Calculated properties

DFT (r2SCAN) run on TaAl3 (tantalum trialuminide) (#139), D022 structure, in uniaxial strain normal to (100), lateral lattice held finished: bond length d of the most stretched Al–Al pair at a tensile strain of 15% = 2.921 Å
DFT (r2SCAN) run on NiAl3 (Pnma), cementite-type structure, axes c < a < b, in shear on (010) along [001], other stresses relaxed finished: Al–Al distance for the most elongated Al–Al neighbor pair under 15.8% shear strain = 3.270 Å, Al–Al distance for the most elongated Al–Al neighbor pair under 17.5% shear strain = 3.346 Å, Al–Al distance for the most elongated Al–Al neighbor pair under 21% shear strain = 3.534 Å
DFT (r2SCAN) run on Al3Sc (scandium trialuminide) (#221), L12 structure, in hydrostatic tension (remark: past the first instability in r2SCAN) finished: length of the most stretched Al–Al bond at 12% mean linear strain = 3.233 Å, length of the most stretched Al–Al bond at 14% mean linear strain = 3.291 Å, length of the most stretched Al–Al bond at 16% mean linear strain = 3.349 Å, length of the most stretched Al–Al bond at 18% mean linear strain = 3.407 Å, length of the most stretched Al–Al bond at 20% mean linear strain = 3.464 Å